Simulation summary

Task: estimate the r²SCAN result for a Zn atom (bonded to 4 O; 2.42 Å from the defect) (the lower in coupling of 2 such) at interstitial H (charge +1; as a hydroxyl; nearest metals In at 2.3 Å, Zn at 2.4 Å, Zn at 2.4 Å, Ga at 2.7 Å and In at 2.8 Å) in a-InGaZnO4 obtained at a quenching rate of 3 K ps⁻¹ (remark: such values missed their lab check; a learned potential made the glass; includes a lasting rearrangement of the glass; the sign means little, as η is near 1).
Answer: nuclear quadrupole coupling constant C_Q of ⁶⁷Zn -22.3 MHz and electric-field-gradient (EFG) asymmetry η 0.99